Calculated properties

Calculations on NH3* → NH2* + H* on Ir(111) already carrying 7.8 × 10¹⁴ Cl adatoms/cm² (simulation cell of 1.03 nm² in the surface plane) with RPBE//rev-vdW-DF2 (remark: not checked against measurements; the layer rearranges into a higher form than its reference, and a lower one may exist; the search may have missed a lower arrangement of the layer) yield a reaction energy with each species adsorbed separately of 1.56 eV.
Calculations on the reaction SiHCl2* → SiCl2* + H* on Ni/Si-terminated NiSi(010) (axes b < a < c) with rev-vdW-DF2 (remark: not checked against measurements) yield a reaction energy with each species adsorbed separately of -0.61 eV.